DFT results

Compound  Symmetry  Case  Functional  Remark  Result
AlCu5Pt4  P-1, #2  (001) facet, 11.5 Å thick film  r2SCAN+SOC  -  D(E) averaged from about 0.2 eV below to about 0.2 eV above EF 0.392 states/eV per atom
Mn2HfP2  I4/mmm, #139  (100) facet, 5.7 Å thick film  LDA  -  D(E) averaged from about 0.2 eV below to about 0.2 eV above EF 1.058 states/eV per atom; spin polarization ratio near the Fermi energy -19.70 %; largest single-site spin moment (m_max) 0.643 Bohr magnetons
InZr3  -  (0001) slab, roughly 10 Å in thickness, outermost In sites occupied by Al  r²SCAN  -  D(E) averaged from about 0.2 eV below to about 0.2 eV above EF 1.335 states/eV per atom
ZnPt5Sc2  Pbam, #55  (100) facet, 11.1 Å thick film  HSEsol  -  D(E) averaged from about 0.2 eV below to about 0.2 eV above EF 0.232 states/eV per atom
Ir3Ru  P6_3/mmc, #194  (10-11) facet, 9.6 Å thick film  LDA  -  D(E) averaged from about 0.2 eV below to about 0.2 eV above EF 1.198 states/eV per atom
Al2Hf6N  Fm-3m, #225  (111) facet, 5.0 Å thick film  r²SCAN  -  D(E) averaged from about 0.2 eV below to about 0.2 eV above EF 1.054 states/eV per atom
ZnCuMg4  -  (100) slab, approximately 13 Å thick  optPBE-vdW  -  D(E) averaged from about 0.2 eV below to about 0.2 eV above EF 0.427 states/eV per atom
AlTa4Si  I422, #97  (100) facet, 9.3 Å thick film  GGA-PBEsol  -  D(E) averaged from about 0.2 eV below to about 0.2 eV above EF 0.848 states/eV per atom
ordered Sr0.5Ca2.5Zn2  P4/mmm, #123  -  r²SCAN  -  D(E) averaged from about 0.2 eV below to about 0.2 eV above EF 0.779 states/eV per atom
Bi2Ti6N  P-3m1, #164  (0001) facet, 9.6 Å thick film  HISS  -  D(E) averaged from about 0.2 eV below to about 0.2 eV above EF 0.512 states/eV per atom
Zr3YC2S2  P3m1, #156  (11-20) facet, 6.9 Å thick film  HSE  -  D(E) averaged from about 0.2 eV below to about 0.2 eV above EF 0.414 states/eV per atom
Al6FeGe2  P-62m, #189  -  HSE  -  D(E) averaged from about 0.2 eV below to about 0.2 eV above EF 0.230 states/eV per atom
L12 Rh3Ta  -  (111) facet, 17.8 Å thick film  LDA  -  D(E) averaged from about 0.2 eV below to about 0.2 eV above EF 0.748 states/eV per atom
Hf5C4N  C2/m  -  WC  -  D(E) averaged from about 0.2 eV below to about 0.2 eV above EF 0.159 states/eV per atom
CuAgScY  P4mm, #99  (110) facet, 9.5 Å thick film  GGA-PBEsol  -  D(E) averaged from about 0.2 eV below to about 0.2 eV above EF 0.895 states/eV per atom
Hf2CrN3  I4/mmm  -  r²SCAN  -  D(E) averaged from about 0.2 eV below to about 0.2 eV above EF 0.258 states/eV per atom; spin polarization ratio near the Fermi energy 8.16 %; largest single-site spin moment (m_max) 2.870 Bohr magnetons
Zn3Au3Ca  -  (0001) slab, film thickness ~10 Å, plane indexed on the ordered lattice  HSE03  -  D(E) averaged from about 0.2 eV below to about 0.2 eV above EF 0.298 states/eV per atom
Rh3Pt  P63/mmc  (0001) surface, 8.8 Å film  HSE  -  D(E) averaged from about 0.2 eV below to about 0.2 eV above EF 1.377 states/eV per atom
Hf2NiP  P21/m  -  OFR2  -  D(E) averaged from about 0.2 eV below to about 0.2 eV above EF 0.582 states/eV per atom
Sn2Ti6O  P-3m1, #164  (0001) facet, 14.2 Å thick film  GGA-PBEsol  -  D(E) averaged from about 0.2 eV below to about 0.2 eV above EF 1.191 states/eV per atom
Zr2BN  Cmcm, #63  -  HSE12s  -  D(E) averaged from about 0.2 eV below to about 0.2 eV above EF 0.255 states/eV per atom
AlZn  P4/nmm, #129  (100) facet, 4.2 Å thick film  LDA  -  D(E) averaged from about 0.2 eV below to about 0.2 eV above EF 0.511 states/eV per atom
AlNiPdHf  P6_3mc, #186  (10-10) facet, 10.8 Å thick film  r²SCAN  -  D(E) averaged from about 0.2 eV below to about 0.2 eV above EF 0.513 states/eV per atom
SnPd8  I4/mmm, #139  (110) facet, 5.9 Å thick film  r²SCAN  -  D(E) averaged from about 0.2 eV below to about 0.2 eV above EF 1.131 states/eV per atom
FeNbGe  Pnma, #62  (010) facet, 7.6 Å thick film  GGA-PBEsol  -  D(E) averaged from about 0.2 eV below to about 0.2 eV above EF 0.857 states/eV per atom; spin polarization ratio near the Fermi energy -7.16 %; largest single-site spin moment (m_max) 2.275 Bohr magnetons
InMgBa4  P4/mmm, #123  (110) facet, 9.0 Å thick film  r²SCAN  doubtful  D(E) averaged from about 0.2 eV below to about 0.2 eV above EF 1.101 states/eV per atom
Sc6CN2  C2/m, #12  -  HSE  -  D(E) averaged from about 0.2 eV below to about 0.2 eV above EF 0.449 states/eV per atom
CrMo2VN4  P3m1, #156  (11-20) facet, 6.9 Å thick film  LDA  -  D(E) averaged from about 0.2 eV below to about 0.2 eV above EF 0.666 states/eV per atom
Al6FeSi2  P-62m, #189  (10-10) facet, 5.8 Å thick film  HSE  -  D(E) averaged from about 0.2 eV below to about 0.2 eV above EF 0.210 states/eV per atom; spin polarization ratio near the Fermi energy 39.36 %; largest single-site spin moment (m_max) 2.168 Bohr magnetons
U2O2Te  I4/mmm, #139  -  GGA-PBEsol  doubtful  D(E) averaged from about 0.2 eV below to about 0.2 eV above EF 1.729 states/eV per atom; spin polarization ratio near the Fermi energy 94.96 %
AlB2-type HfB2  P6/mmm, #191  (10-11) facet, 10.6 Å thick film  r²SCAN  -  D(E) averaged from about 0.2 eV below to about 0.2 eV above EF 0.234 states/eV per atom
Ir3Cr  Pm-3m, #221  (311) facet, 5.7 Å thick film  GGA-PBEsol  -  D(E) averaged from about 0.2 eV below to about 0.2 eV above EF 1.269 states/eV per atom; spin polarization ratio near the Fermi energy 23.77 %; largest single-site spin moment (m_max) 2.502 Bohr magnetons